Q: What does HSE06 (relaxed in HSE06) give for oxygen vacancy in amorphous InGaZnO4 (168-atom sample no. 5, Fermi level at the conduction band minimum, against ½O2) (remark: a learned potential made the glass; not checked against measurements)?
A: The lowest defect formation energy over all sites, charge state 0 is 2.71 eV.